Crystal  Space group  System  Theory  Remark  Quadrupole coupling eQVzz/h of ⁶⁹Ga [MHz]  Net spin on the atom (in its Voronoi cell) [electrons]
IGZO  #10  F substituting for O adjacent to a F interstitial, Ga and Zn ordered in rows, charge +2, spin 1, on the O site with 2 Ga and 2 Zn at a mean 1.99 Å, about C1 symmetry, nucleus: Ga with 5 O at 1.87 to 2.07 Å, 1.94 Å from the atom with the most spin  DD-PBE0 on HSE06 geometries  the defect's images may have set the spin's place  19.8  -0.009
α-gallium(III) nitride  -  W interstitial, charge +3, spin 1/2, about Cs symmetry, nucleus: Ga with 4 N at 1.91 to 2.02 Å, 2.91 Å from the atom with the most spin  DD-PBE0 on HSE06 geometries  -  25.1  0.006
β-Ga2O3  C2/m  Cr on Ga's site, charge +2, spin 1/2, on the Ga site with 4 O at a mean 1.84 Å, about Cs symmetry, nucleus: Ga with 6 O at 1.90 to 2.14 Å, 3.33 Å from the atom with the most spin  r2SCAN on HSE06 geometries  -  -10.6  0.002